DFT results

compound  symmetry  functional  superconducting critical temperature Tc (isotropic Migdal–Eliashberg, r2SCAN) [K]  expt.
monoclinic HgIn₄Te₃  P2/c, monoclinic  isotropic Eliashberg theory in r2SCAN  2.1  -
orthorhombic Ti₄CN₂  Cmmm, orthorhombic  isotropic Eliashberg theory in r2SCAN  0.0  -
epsilon-Ag₃Sn  -  isotropic Eliashberg theory in r2SCAN  0.0  superconducting temperature = 1.36 K
orthorhombic Ti₄ZnB₆  Cmmm, orthorhombic  isotropic Eliashberg theory in r2SCAN  0.0  -